rutile germanium dioxide, Cr-on-Ge substitution, charge -1, spin 3/2, about D2h symmetry, nucleus: Ge with 6 O at 1.86 to 1.94 Å, 3.41 Å from the atom with the most spin, mean of 4 alike / r2SCAN on HSE06 geometries / e²qQ/h of ⁷³Ge 11.1 MHz / integrated spin magnetization in the atom's Voronoi volume 0.003 electrons